crystal & space group & system & method & formation energy [eV/atom] \\
\hline
tetragonal samarium nickel antimonide Sm2NiSb4 & P-4m2, no. 115 & - & r²SCAN & -0.88 \\
Tl3CdCl5 & I4/mcm & - & r²SCAN+rVV10 & -1.27 \\
monoclinic Mn(OH)2·2H2O & C2/m, no. 12 & - & r²SCAN+rVV10 & -1.05 \\
orthorhombic rhodium aluminum silicide RhAlSi & Pnma, no. 62 & - & r²SCAN & -0.64 \\
TiGeSe & P4/nmm & - & r²SCAN & -0.86 \\
RbIr2P2 & I4/mmm & - & r²SCAN+rVV10 & -0.72 \\
tetragonal ThOSe (thorium oxide selenide) & P4/nmm, no. 129 & - & r²SCAN+rVV10 & -3.27 \\
tetragonal cesium yttrium nickel arsenide CsYNi4As4 & P4/mmm, no. 123 & - & r²SCAN & -0.63 \\
rhombohedral Y2CI2 & R-3m, no. 166 & - & r²SCAN+rVV10 & -1.21 \\
tetragonal BaIr4Al4 intermetallic & P4/nmm, no. 129 & - & r²SCAN & -0.90 \\
ThSnI6 & P21/m & - & r²SCAN+rVV10 & -1.08 \\
trigonal zirconium mercury bismuth nitride Zr2HgBiN & P-3m1, no. 164 & - & r²SCAN & -0.92 \\
Pb5Sn4Te10 & C2/m & - & r²SCAN & -0.35 \\
rhombohedral Ca2Hf5Be12 intermetallic & R-3m, no. 166 & spin-unpolarized & r²SCAN & -0.12 \\
monoclinic Ba2SiSe4 & P2_1/m, no. 11 & - & r²SCAN & -1.71 \\
monoclinic SrPb(OH)4 & P2, no. 3 & - & r²SCAN+rVV10 & -1.54 \\